Within r2SCAN+rVV10, a neutral germanium vacancy defect (VGe) in SnGeSe3 (space group P2_1/c) (40-atom supercell, elemental reference states) is found to have a formation enthalpy of 2.31 eV.
Within LDA, a neutral arsenic vacancy defect (VAs) (site 2 of 5) in Ga2In4PAs5 (space group Pmm2) (24-atom supercell, elemental reference states) (remark: doubtful: it includes the strain energy of another functional's geometry) is found to have a formation enthalpy of 2.61 eV.
Within HSE06, neutral hydrogen in an interstitial position (H_i) in SnCdSe2 (space group P-1) (24-atom supercell, elemental reference states) (remark: doubtful: it includes the strain energy of another functional's geometry) is found to have a formation enthalpy of 1.52 eV.
Within PBEsol, a neutral palladium vacancy defect (VPd) in Zn2Au2Pd (space group R-3m) (35-atom supercell, elemental reference states) is found to have a formation enthalpy of 1.24 eV.
Within LDA, a neutral phosphorus-on-cadmium antisite defect (PCd) in CdBaP2O7 (space group P-1) (44-atom supercell, elemental reference states) (remark: doubtful: it includes the strain energy of another functional's geometry) is found to have a formation enthalpy of 2.93 eV.
A neutral aluminum-on-nickel antisite defect (AlNi) (site 4 of 4) in AlNi9Ta2 (space group P4/mmm) (48-atom supercell, elemental reference states) was studied in r2SCAN, where its formation enthalpy equals 0.88 eV.
A neutral copper vacancy defect (VCu) in Al8Cu4Zr (space group Immm) (26-atom supercell, elemental reference states) was studied in r2SCAN+SOC (remark: doubtful: it includes the strain energy of another functional's geometry), where its formation enthalpy equals 0.84 eV.
A neutral F interstitial in In2AlN2As (space group Imm2) (30-atom cell, from the pure elements) was studied in vdW-DF2 (remark: doubtful: it includes the strain energy of another functional's geometry), where its formation enthalpy equals -2.21 eV.
Neutral hydrogen in an interstitial position (H_i) in AuBe5-type Ni5U (24-atom host supercell, Ni-rich regime) was studied in r2SCAN+rVV10, where its formation enthalpy equals -0.05 eV.
Within PBEsol, a neutral phosphorus-on-aluminum antisite defect (PAl) in ordered In1.5Al0.5NP (space group Pmm2) (32-atom supercell, elemental reference states) is found to have a formation enthalpy of 1.59 eV.
Within HSE06, a neutral oxygen vacancy defect (VO) (3-fold site) in ZrLaBa2O6 (space group C2/m) (30-atom supercell, elemental reference states) (remark: doubtful: it includes the strain energy of another functional's geometry) is found to have a formation enthalpy of -1.95 eV.
A neutral indium-on-ruthenium antisite defect (InRu) (next to 4 In, 6 Ru and 4 Zr) in InRu3Zr2 (space group P4/mmm) (24-atom supercell, elemental reference states) was studied in HSE06 (remark: doubtful: it includes the strain energy of another functional's geometry), where its formation enthalpy equals 1.70 eV.